Computed values

Crystal	System	Theory	Remark	E(0/-1) − E_V in terms of the 4H-SiC valence band edge [eV]	E(-1/-2) − E_V in terms of the 4H-SiC valence band edge [eV]
C_i near the interface of nitrided SiO2 with polar-face 4H-SiC	0.6 Å into the amorphous SiO2 from interface 2, the C face, (000-1), of 4H-SiC against nitrided SiO2, bonded to 1 C + 1 O at charge +2, bonded to 1 C + 1 O + 1 Si at charge -2	TASK	one site in one model; one charge is only metastable; includes a wider rearrangement of the stack; the defect moves or rebonds away from this site; the same calculation in HSE06 missed its lab check	2.99	3.95